crystal  symmetry  method  remark  ΔEf [eV per atom]  measured
In2Pd4ZrHf  #187  DFT-HSE06  doubtful: it includes the strain energy of another functional's geometry  -0.79  -
CuAgCa4N2  #38  DFT-PBEsol  -  -0.58  -
Sr3BaO8  #69  DFT-PBEsol  -  -1.99  -
Zn2NBr  Pna21  DFT-HSE06  doubtful: it includes the strain energy of another functional's geometry  -0.48  -
PbCsSe3  #2  DFT (LDA)  doubtful: it includes the strain energy of another functional's geometry  -0.49  -
orthorhombic WB  -  SevenNet-0 (machine-learned potential)  -  -0.47  WB (α, tetragonal Bg α-MoB-type, I41/amd): formation enthalpy -63 kJ/mol (298 K)
Rb4CsF5  #12  DFT-PBEsol  -  -2.66  -
ZrAl4SiO10  #38  MACE-MPA-0 (machine-learned potential)  -  -3.10  -